Sc2TaC2 (space group C2/c) by the Boltzmann equation for a metal (on r2SCAN's electron-phonon coupling, with PBEsol's spin-orbit correction) → electron mean free path λ at 300 K (r2SCAN, with any SOC correction) 9.2 nm, phonon-limited electrical resistivity at 300 K (r2SCAN, including any spin-orbit correction) 28.78 μΩ cm, line resistivity at 8 nm linewidth and 300 K (square cross-section, r2SCAN with any spin-orbit coupling correction) 54.9 μΩ cm, Drude momentum relaxation time of electrons at 300 K in r2SCAN, with any spin-orbit coupling correction included 23.0 fs, r2SCAN electrical resistivity anisotropy ratio (max/min, including any SOC correction) 2.37, minimum over directions of the phonon-limited resistivity ρ at 300 K (r2SCAN, with SOC correction if any) 19.43 μΩ cm